Computed values

compound & space group & method & remark & WMoSe$_{4}$–WMoS$_{4}$ mixing energy (Cm endmembers as reference) [meV/atom] \\
\hline
W$_{2}$Mo$_{2}$SeS$_{7}$ & P1 & LDA & doubtful: it includes the strain energy of another functional's geometry & 1.404 \\